Calculated properties

| Formula | Space group | Case | Method | Remark | Result |
|---|---|---|---|---|---|
| Al:CdSe in the wurtzite (P6₃mc) structure at [Al] = 4.9×10²⁰ cm⁻³, i.e. 2.78% of the Cd sites | - | periodic array of neutral dopants, at the undoped r2SCAN+rVV10 lattice, no spin-orbit coupling | r²SCAN | not checked against measurements | E<sub>F</sub> relative to the CB edge (undoped host, equal number of excess electrons, jellium countercharge) 1.100 eV |
| amorphous InZnO_x (In/Zn = 1/3) | - | Zn atom (bonded to 4 O; 3.33 Å from the defect) at interstitial H (charge -1; as a hydroxyl; nearest metals Zn at 2.5 Å, In at 2.5 Å, Zn at 2.6 Å, In at 2.7 Å and Zn at 2.7 Å) | HSE06 on r2SCAN geometries | such values missed their lab check; a learned potential made the glass; it may ionize in a larger cell; metals trap two of the electrons, and in HSE06 such forms are almost never as stable as charge +1 | nuclear quadrupole coupling constant C_Q of ⁶⁷Zn 20.4 MHz |
| single interstitial Ag atom in a-ZrSiO<sub>4</sub> | - | charge +1, mean over cells | PBEsol on r2SCAN geometries | not checked against measurements; a learned potential made the glass | migration energy barrier to a distance of 10 Å, referenced to the lowest site 1.33 eV |
| N diffusion along the coincidence interface of Mo(110) with N-terminated TiN(111) | - | matched at 14:13 surface cells, rotated by 0.8°, TiN strained by 0.2% and -2.7% | PBEsol | the same calculation in r2SCAN missed its lab check; an idealized interface | energy difference between substitutional N and the most stable state of N there 1.28 eV; E(N_i) − E(most stable N state there) 0.00 eV |
| gaseous SiF3(NiPr2) | - | name: (diisopropylamino)trifluorosilane | G0W0@ωB97X-D3(BJ)//ωB97X-D3(BJ) | - | binding energy of the occupied level numbered 1 from the HOMO, degenerate sets counted once 9.3 eV; binding energy of the occupied level numbered 2 from the HOMO, degenerate sets counted once 12.0 eV; binding energy of the occupied level numbered 3 from the HOMO, degenerate sets counted once 12.4 eV; binding energy of the occupied level numbered 4 from the HOMO, degenerate sets counted once 13.2 eV; binding energy of the occupied level numbered 5 from the HOMO, degenerate sets counted once 13.8 eV; binding energy of the occupied level numbered 6 from the HOMO, degenerate sets counted once 14.0 eV |
| a-InGaZnO<sub>4</sub> obtained at a quenching rate of 3 K ps⁻¹ | - | In atom (bonded to 5 O; 3.79 Å from the defect) at interstitial H (charge -1; as H on metal; nearest metals Zn at 1.6 Å, Ga at 1.7 Å, Zn at 3.0 Å, Ga at 3.2 Å and In at 3.3 Å) | HSE06 on r2SCAN geometries | such values missed their lab check, which had only other elements; a learned potential made the glass; usually not the lowest form at this charge | ¹¹⁵In nuclear quadrupole coupling constant (C_Q) 199 MHz |
| the transition state of the gas-phase protolysis Sc(Me-amd)Cp2 + HCOOH → Sc(Me-amd)(HCOO)Cp + CpH | - | singlet path; Me-amd: N,N'-dimethylacetamidinate | ωB97X-D3(BJ) | - | r(H–C) for the bond being formed 1.41 Å; Mayer bond index for the forming H-C bond 0.45 |
| a free-standing (100) film of 8 cation layers cut from tetragonal (P42/nmc) Hf0.5Zr0.5O2 | - | indexed on a 3.6 × 3.6 × 5.2 Å cell, Hf and Zr in alternate planes, with 2 × (O replaced by 2 F) on each face per 37 Å² cell | LDA on r2SCAN+rVV10 geometries | not checked against measurements; the bare film is only metastable; it may have no barrier to the lower form; only metastable | reaction energy relative to the bare film per O replaced by 2 F, consuming HF and releasing H<sub>2</sub>O (negative if favorable) -2.543 eV |
| V_N–S complex near the Si<sub>3</sub>N<sub>4</sub>/polar GaN interface | - | 1.2 Å into the amorphous Si3N4 from interface 1, the Ga face, (0001), of GaN against Si3N4 | HISS | one site in one model; shallow levels aren't counted | stable charge state across the GaN band gap 1 e |
| monoclinic ZrO2 | P21/c | Hf on Zr's site next to Ti on Zr's site, charge -2, spin 1, about C1 symmetry | HSE06 | - | net unpaired spin on all hafnium atoms combined 0.01 electrons; net unpaired spin on all oxygen atoms combined 0.26 electrons; net unpaired spin on all titanium atoms combined 1.59 electrons; net unpaired spin on all zirconium atoms combined 0.14 electrons |
| hydroxylated α-Al<sub>2</sub>O<sub>3</sub>(0001) surface with 5.1 terminal and 5.1 bridging OH groups per nm² | - | surface Al atom (bonded to 4 O, and to N of the adsorbate; 1.6 Å below the adsorbate-free surface's top heavy atom) beside intact adsorbed aniline, coverage 0.73 per nm² | HSE06 ΔSCF on r2SCAN+rVV10 geometries | at best metastable, as a reacted form is lower; a bond of the surface opens | E<sub>B</sub>(Al 2p3/2) − E<sub>B</sub>(substrate Al 2p3/2) 0.60 eV |
| amorphous InGaO_x (In/Ga = 1/5) | - | O atom (bonded to 4 Ga; 2.47 Å from the defect) at interstitial H (charge -1; as H on metal; nearest metals Ga at 1.7 Å, Ga at 1.8 Å, Ga at 2.7 Å, Ga at 3.2 Å and Ga at 3.2 Å) | r²SCAN | such values missed their lab check; a learned potential made the glass; usually not the lowest form at this charge | ¹⁷O quadrupolar coupling constant C_Q 2.15 MHz; asymmetry η<sub>Q</sub> of the quadrupole coupling tensor 0.85 |